Q: What does optB88-vdW//rev-vdW-DF2 give for Pt(CH3)(CO) dissociation into Pt(CH3) and CO on the Si-terminated (011) surface of PtSi (lattice axes b < a < c) (remark: the same calculation in rev-vdW-DF2 missed its lab check; a pose with a barely broken bond is lower)?
A: The forward barrier Ea,fwd, referenced to the adsorbed reactant is 0.93 eV.

Q: What does HSE06 on r2SCAN geometries give for an In atom (neighbours O at 2.09, 2.10, 2.20 and 2.25 Å; nearest metal In at 3.17 Å; 2.09 Å from the defect) with the most spin in its sphere at an O vacancy (charge +1; the missing O was bonded to 3 In; nearest metals In at 2.1 Å, In at 2.5 Å, In at 2.6 Å, In at 3.1 Å and In at 3.3 Å) in a-InZnO (In:Zn = 5:1) (remark: not checked against measurements; a learned potential made the glass; it may ionize in a larger cell; this method's Ga and In couplings were 30 to 70% too small in two measured radicals; the isotropic part lacks core polarization; this form is never the stable one in HSE06)?
A: The isotropic part of the ¹¹⁵In hyperfine tensor is 3795 MHz, the ¹¹⁵In A-tensor principal value (smallest by absolute value) is 3732 MHz, the intermediate-magnitude principal value of the ¹¹⁵In hyperfine tensor is 3742 MHz and the largest-magnitude eigenvalue of the In-115 hyperfine matrix is 3910 MHz.

Task: estimate the r2SCAN + transition-state theory with r2SCAN vibrations result for CuAl (#12) (Cu excess of 0.2 at.%, monoclinic cell setting with β = 125°) (remark: this method missed its lab check on diffusion in compounds; leaves out a mechanism that could be faster; a lower path may exist).
Answer: Arrhenius activation energy of the c-axis mass-transport diffusion coefficient of Al (not the tracer coefficient) at 300 °C 1.78 eV, log10 of the mass-transport (non-tracer) diffusion coefficient of Al along the c axis in cm²/s at 100 °C -26.1, log10 of the mass-transport (non-tracer) diffusion coefficient of Al along the c axis in cm²/s at 300 °C -17.7, log10 of the mass-transport (non-tracer) diffusion coefficient of Al along the c axis in cm²/s at 400 °C -15.4, c-axis diffusion prefactor D0 for net mass transport of Al (non-tracer) 0.008 cm²/s and Va of D_Al parallel to the c-axis (net-transport diffusivity, not tracer) 0.90 atomic volumes

Q: What does optB88-vdW//r2SCAN+rVV10 give for the reaction O-H* + Hf(NMe2)4 → O-Hf(NMe2)3* + HNMe2 (Hf(NMe2)4 = tetrakis(dimethylamido)hafnium) at a full inhibitor layer of butanal (bound by butanal + H* → C4H9O*; 3.0 per nm²), less one molecule per cell, on hydroxylated monoclinic ZrO2 (-111) surface with a bridging OH density of 4.5 nm⁻² (1.33 nm² periodic slab model) (remark: not checked against measurements; an unconfirmed saddle)?
A: The apparent activation energy relative to the separated reactants is -1.49 eV, the barrier height measured from the adsorbed state is 0.51 eV and the ΔETS, inhibited minus uninhibited surface, each at its best site is 0.73 eV.